DFT results

AlSbO₄ (P3₁21), +1.5% biaxial strain in the (0001) plane; GGA-PBE; strain normal to the (0001) plane -0.591 %
Sb2SSeTe (R3m), -2.25% biaxial strain in the (0001) plane; PBE+D3(BJ); strain normal to the (0001) plane 2.405 %
In5Sn (R32), -2% biaxial strain in the (0001) plane; GGA-PBEsol; strain normal to the (0001) plane 4.470 %
wurtzite InAs, +1% biaxial strain in the (0001) plane; GGA-PBEsol; strain normal to the (0001) plane -0.546 %